We ran r2SCAN on a Bi-for-Al substitution in ordered In0.25Al0.75As in P-43m (ordered alloy) and found that its net atomic charge of Bi from Bader analysis, defect charge state +2 is 0.63 e, its net atomic charge of Bi from Bader analysis, defect charge state +1 is 0.68 e and its net atomic charge of Bi from Bader analysis, defect charge state 0 is 0.73 e.